Computed values

When a surface O atom (bonded to 3 Hf, and to Hf of the adsorbate; 1.3 Å below the adsorbate-free surface's top heavy atom) beside the adsorbed product of the step Hf(NMe2)3* → Hf(NMe2)2* + NMe2* (earlier: Hf(NMe2)4 dissociates at its bond to NMe2) on bare, unpassivated (-111) surface of the monoclinic polymorph of HfO2 (at a coverage of 0.76/nm²) is calculated with PBEsol ΔSCF on r²SCAN+rVV10 geometries (remark: its lab check passed, but had no case like this; the product may have lower forms), the O 1s BE (vs. E_vac of the adsorbate-free surface, one-point calibration to experiment) is 535.30 eV and the XPS chemical shift of O 1s from the substrate component is -0.35 eV. We ran GGA-PBEsol on the band of the Si-O stretch of OH bonded to Hf and Si (one mode per cell) at the reacting site before the step (O)2HfCl2* + H2O → (O)2HfCl(OH)* + HCl (earlier: HfCl4 binds at O-H and loses Cl as HCl, then the grafted group loses Cl as HCl to another O-H) on OH-terminated amorphous SiO2 (4.1 OH nm⁻²) (cell area 1.5 nm²) (remark: one small patch, and a learned potential made the glass) and found that its average length of the stretching bonds is 1.689 Å. When Ca_Al in ordered Ga0.125Al0.875N (Cm, No. 8) (chemically ordered alloy, 2a site, 4 N neighbors, mean bond length 1.90 Å) is calculated with DD-RSH-CAM (remark: a lower state may be missing; this method missed its lab check on levels), the 0–0 transition energy for electron capture starting from charge state 0 is 4.39 eV, the reorganization energy for electron capture by the q = 0 defect is 0.84 eV, the average phonon energy ⟨ħω⟩ for electron trapping at a defect of charge 0 is 75 meV, the lower-bound Huang-Rhys factor for capture of an electron by the defect with charge 0 is 11.2, the classical electron capture barrier for charge state 0 is 3.78 eV and the luminescence peak if a centre of charge 0 captures an electron radiatively is 3.55 eV. We ran r²SCAN with half a core hole on an O atom (neighbours Ga at 1.86 Å (which has 4 O), Zn at 2.05 Å (4 O), In at 2.18 Å (6 O), In at 2.36 Å (6 O); 2.58 Å from the defect) at an O vacancy (charge 0; the missing O was bonded to 1 In, 2 Ga and 1 Zn; nearest metals In at 1.2 Å, Ga at 1.7 Å, Ga at 2.3 Å, Zn at 2.6 Å and In at 3.6 Å) in a-InGaZnO4 obtained at a quenching rate of 270 K ps⁻¹ (broadening = 1 eV, energy calibrated to expt. ZnO peak) (remark: such values missed their lab check; a learned potential made the glass) and found that its oxygen K-edge XAS onset (0.25 Mb cross-section threshold) is 532.02 eV, its intensity-weighted mean energy of the O K-edge absorption (528–548 eV) is 538.51 eV, its O K-edge XAS peak position (1st of 3 peaks) is 534.2 eV, its photon energy of O K-edge absorption peak 2 of 3 is 537.1 eV and its energy position of peak 3 of 3 in the O K-edge absorption spectrum is 539.7 eV. We ran harmonic transition-state theory on optB88-vdW//rev-vdW-DF2 on the decomposition of the HCl adsorbate to Cl and H adatoms on rhodium (100) (remark: the same calculation in rev-vdW-DF2 missed its lab check on barriers; no saddle, as the path falls straight to the products; a reactant or product has no intact minimum) and found that its log10(k_rev/s⁻¹) at 300 °C, per site at unit coverages is -0.5. When a Ga atom (bonded to 3 C, and to Ge of the surface) of intact adsorbed GaMe3 on clean Ge(100)-p(2×2) with buckled dimers (at a coverage of 0.78/nm²) is calculated with r²SCAN ΔSCF on r²SCAN+rVV10 geometries (remark: its lab check passed, but had no case like this; its calibration, in a metal, may not carry over; at best metastable, as a reacted form is lower), the Ga 2p3/2 BE (vs. E_vac of the adsorbate-free surface, one-point calibration to experiment) is 1120.20 eV. When interstitial B in Ta (P42/mnm) (most stable site, B next to 7 Ta, B taken from α-rhombohedral B) is calculated with RPBE on rescaled r²SCAN geometries (remark: the same calculation in r2SCAN missed its lab check on heats of solution), the solution energy E_sol excluding zero-point energy is -0.37 eV. We ran PBEsol on HSE06 geometries on Fe_Hf in zircon-type hafnium silicate (charge 0, spin 3, about C1 symmetry, nucleus: O with 1 Si at 1.67 Å and 1 Hf at 2.14 Å, 2.8 Å from the atom with the most spin) (remark: the ground state is unsure; not a gapped ground state in this method) and found that its ¹⁷O hyperfine coupling (Axx + Ayy + Azz)/3 is -4.15 MHz, its axial component of the ¹⁷O hyperfine tensor, (A∥ − A_iso)/2 is -12.6 MHz, its ¹⁷O quadrupolar coupling constant CQ is -6.82 MHz and its site spin magnetisation (Voronoi-cell integration) is 0.483 electrons. When monoclinic (P21/c) Hf0.5Zr0.5O2 with La on 9.38% of the cation sites and V on 9.38% of the cation sites (stress-free, one quasi-random Hf13Zr13La3V3O64 cell) is calculated with r²SCAN+rVV10, the effective coordination of V atoms is 4.4, the mean interatomic distance from V to its bonded neighbors is 1.808 Å, the effective coordination of O atoms is 3.0 and the mean interatomic distance from O to its bonded neighbors is 2.084 Å. When rock-salt MgO with 8 Zn for Mg in 16 formula units (one quasi-random cell, stress-free, space group P1) is calculated with r²SCAN+rVV10 (remark: not checked against measurements), the Mg-site ECoN is 6, the maximum deviation of magnesium from its ideal crystallographic position is 0.00 Å and the maximum deviation of oxygen from its ideal crystallographic position is 0.04 Å. When interstitial-type H defect near the boundary of non-crystalline La2O3 on non-crystalline SiO2 (2.8 Å into the amorphous La2O3 layer from interface #1, charge-+1 geometry bonded to 1 La + 1 O, charge--1 geometry bonded to 4 La, EF at a-La2O3 VBM, against the H2 molecule) is calculated with HSE (remark: one site in one model; the H stays a proton, with its electrons on the stack's own atoms; not checked against measurements), the formation energy, charge state 0 is 0.97 eV. We ran RPBE//r²SCAN+rVV10 on the etch step *RuO3 + *O → RuO4(g) (the Ru is an adatom, and takes O from the terrace) on Ru(0001) with a terrace O density of 4.0 per nm² (1.01 nm² surface cell) (remark: not checked against measurements; a lower path may exist; other bonds change too; the saddle may be that of another motion) and found that its effective activation energy Ea,eff (largest uphill climb from any state to a later one, desorption included) is 2.78 eV. When Ca on Ga's site next to N on O's site in beta-Ga2O3 (C2/m) (charge +3, spin 1/2, on the O site with 3 Ga at a mean 1.91 Å and the Ga site with 6 O at a mean 2.00 Å, about C1 symmetry, nucleus: Ga with 5 O at 1.84 to 2.15 Å, 2.72 Å from the atom with the most spin) is calculated with PBEsol on HSE06 geometries (remark: the isotropic part lacks core polarization), the ⁶⁹Ga isotropic hyperfine coupling is 22.8 MHz and the ⁶⁹Ga anisotropic hyperfine parameter b (A∥ = a + 2b) is 2.30 MHz. When the H_i–Mg_Hf pair in ordered Hf0.5Zr0.5O2 (Pc, No. 7) (polar orthorhombic phase, Hf and Zr in alternate (001) planes, charge 0, spin 1/2, about C1 symmetry, nucleus: Hf with 7 O at 2.02 to 2.27 Å, 2.27 Å from the atom with the most spin) is calculated with r²SCAN on HSE06 geometries (remark: this charge is never the stable one), the site spin magnetisation (Voronoi-cell integration) is -0.012 electrons. We ran r²SCAN + harmonic transition-state theory on a Ga dangling-bond centre with two As and one O neighbours near the interface of Al2O3 and cation-terminated In0.5Ga0.5As(001) (0.5 Å into the In0.5Ga0.5As from interface 2, the lower cation-terminated (001) face of In0.5Ga0.5As against Al2O3, total charge -1, reaction: Ga-H → bare Ga + H in a nearby bond) (remark: one path at one site in one model; the bonds that change differ from those named; only H's modes are counted; no tunnelling; not checked against measurements) and found that its forward-rate isotope ratio, H over D, at T = 125 °C is 2.2, its forward-rate isotope ratio, H over D, at T = 400 °C is 1.7, its kH/kD for the reverse reaction at 125 °C is 2.3 and its kH/kD for the reverse reaction at 400 °C is 1.8. We ran ωB97M-V/SMD//B3LYP-D4 on Int2 (Zr(OH)3-OZr(OH)3 + HF, Zr–O cleavage, ZrO2 cluster model, aq.) (4 further explicit waters, etchant at 1 mol/L, a path on which the metal first binds the new group; at this point: with the bond whole and a new group other than water on the metal) and found that its Zr-O Wiberg bond order (bond to the leaving group) is 0.42, its IAO-derived charge of the zirconium center is 1.77 e, its IAO atomic charge on the departing O atom is -0.83 e and its bond order (Wiberg) of the new Zr–F linkage is 0.61. We ran r²SCAN+rVV10//rev-vdW-DF2 on SiHCl3 adsorbed on Ni-terminated δ-Ni2Si(100) (axes b < a < c) precovered with 22.9 Ni per nm² (surface cell area 1.05 nm²) (remark: the same calculation in rev-vdW-DF2 missed its lab check on clean surfaces; may include the slab's own magnetism; an adsorbed state may be short-lived; it may split as it lands) and found that its E_ads (negative if bound) is -1.13 eV. We ran rev-vdW-DF2 on the C(CH3)CH2CH2CH2CH2 ring adsorbed on Ir(100) and found that its shortest C-Ir distance (adsorbate C, surface Ir) is 2.15 Å, its shortest H-Ir distance (adsorbate H, surface Ir) is 1.97 Å, its longest carbon-carbon bond length in the adsorbate is 1.55 Å and its maximum C-H bond length within the adsorbate is 1.16 Å. We ran LAK on r²SCAN geometries on an O atom (of a hydroxyl; neighbours Ga at 1.89 Å (which has 5 O); H at 0.963 Å; 0.96 Å from the defect) at interstitial H (charge -1; as a hydroxyl; nearest metals Ga at 2.4 Å, Zn at 2.7 Å, Ga at 2.8 Å, Ga at 3.0 Å and Ga at 3.0 Å) in amorphous gallium zinc oxide with an atomic Ga:Zn ratio of 2:1 (remark: such values missed their lab check; a learned potential made the glass; metals trap two of the electrons) and found that its C_Q(¹⁷O) is -7.82 MHz and its η (EFG) is 0.55. When the aqueous cleavage of the Si-O bond of Si(OSiH3)3-OH (a cluster model of SiO2) by water (helped by NH4⁺) (3 additional explicit water molecules, 1 M etchant, associative mechanism) is calculated with r²SCAN-D4/SMD//B3LYP-D4 (remark: this method missed its lab check), the ΔG‡(25 °C, largest rise from reactants or any earlier minimum) is 77.3 kJ/mol and the base-10 logarithm of the per-bond Eyring rate in s⁻¹ at 25 °C and an etchant concentration of 1 mol L⁻¹ is -0.8. We ran harmonic transition-state theory on r²SCAN+rVV10//rev-vdW-DF2 on the reaction SiH3N(CH3)2* → N(CH3)2* + SiH3* on Ni/Si-terminated NiSi(111) precovered with 1.9 dmap per nm² (1.54 nm² cell, dmap: 1-dimethylamino-2-propoxide) (remark: the same calculation in rev-vdW-DF2 missed its lab check on clean surfaces' barriers; an adsorbed state may be short-lived; the layer has a lower arrangement that the search missed; may be too fast, as any rise to the separated fragments isn't counted) and found that its log10(kf/s⁻¹) at 200 °C is 9.5, its log10(kf/s⁻¹) at 300 °C is 10.1 and its log10(kf/s⁻¹) at 400 °C is 10.6. When the reaction Al(C2H5)2Cl* → Al(C2H5)2* + Cl* on η2-CuAl(001) is calculated with non-spin-polarized r²SCAN+rVV10//rev-vdW-DF2 in VASP (remark: the same calculation in rev-vdW-DF2 missed its lab check; these minima needn't be the lowest), the forward activation energy from the local minimum immediately preceding the transition state is 0.738 eV and the reverse barrier height measured from the first local minimum past the saddle point is 0.161 eV. When InAlP2 (P-4m2) with Cd on 3.12% of the In sites (3.4×10²⁰ cm⁻³) (ordered alloy, periodic array of neutral dopants, at the undoped r2SCAN lattice, no spin-orbit coupling) is calculated with LAK on r²SCAN geometries (remark: not checked against measurements), the VBM energy of the doped crystal relative to the pristine VBM, after alignment at the host cores is 0.077 eV, the spectral weight retained by the valence band edge is 85 %, the Cd-projected weight of the valence-band edge is 3.8 %, the shift of the conduction band minimum on doping, referenced to the host atomic cores is 0.029 eV, the remaining spectral weight at the bottom of the conduction band is 99 % and the CBM weight on Cd is 0.6 %. We ran r²SCAN + one-dimensional multiphonon theory with HSE06 coupling on a vacancy of C in 3C-SiC (F-43m) (net spin 1 μB at charge +1 and 0 μB at charge 0) (remark: other routes probably dominate; depends on where the coupling is taken; such values missed their lab check badly, and real capture can be far faster) and found that its electron capture cross-section σn at room temperature via direct multiphonon emission, defect charge q = +1 before capture is 3.9e-20 cm².